DFT results

Task: estimate the r2SCAN+DMFT at 600 K, paramagnetic result for NiVO4 in Cmcm (double counting: following, bands: r2scan, kelvin: 600).
Answer: computed energy gap of the paramagnetic state from dynamical mean-field theory 0.0 eV, largest long-lived local moment of the paramagnet along a single axis from dynamical mean-field theory 0.90 Bohr magnetons and maximum root-mean-square z component of the instantaneous local moment in DMFT 1.39 Bohr magnetons

Task: estimate the DFT (PBEsol) result for Cr₃B₄ in Immm.
Answer: formation energy from the elements -0.5 eV/atom
Experimentally, Cr3B4 (Immm) has a formation enthalpy of -281.2 kJ/mol (orthorhombic, 298 K).

Task: estimate the r2SCAN meta-GGA result for RhCaBa₂ in Immm.
Answer: mass per unit volume 4.00 g/cc, energy relative to the most stable decomposition products 18 meV/atom, cohesive energy per atom 3.14 eV/atom and density of states at the Fermi level 0.71 per eV per atom

Task: estimate the r2SCAN meta-GGA result for CaRhZn3 in P4/nmm.
Answer: mass per unit volume 5.92 g/cc, energy relative to the most stable decomposition products 70 meV/atom, cohesive energy per atom 2.76 eV/atom and density of states at the Fermi level 0.49 per eV per atom

Q: What does r2SCAN+rVV10 give for the (232) face of SnIn₅Sb₃Te in P1?
A: The γ_surf is 0.5 J/m^2.

Task: estimate the r2SCAN meta-GGA result for the (010) face of ordered Hf₀.₈₇₅Ti₀.₁₂₅O₂ in P1.
Answer: γ_surf 1.4 J/m^2

Task: estimate the r2SCAN meta-GGA result for the (110) face of ZnMo₆Si in Pm3̄.
Answer: γ_surf 2.9 J/m^2

Q: What does r2SCAN+rVV10 give for CuPS₃ in P4₂/mnm?
A: The average volume per atom is 20 Å^3/atom.

Task: estimate the r2SCAN meta-GGA result for Sc₅Sb₃S in P6₃/mcm.
Answer: mass per unit volume 5.39 g/cc, energy relative to the most stable decomposition products 4 meV/atom, cohesive energy per atom 4.69 eV/atom and density of states at the Fermi level 0.618 per eV per atom

Task: estimate the r2SCAN meta-GGA result for the (112̄3) face of Ga₃Co₆Mn₆Ge in R3m.
Answer: γ_surf 2.1 J/m^2

Q: What does r2SCAN+U give for FeBiO₄ in I4₁md?
A: The average volume per atom is 12 Å^3/atom.

Q: What does r2SCAN meta-GGA give for the (010) surface of In3AlN4 in Cm?
A: The γ_surf is 1.5 J/m^2.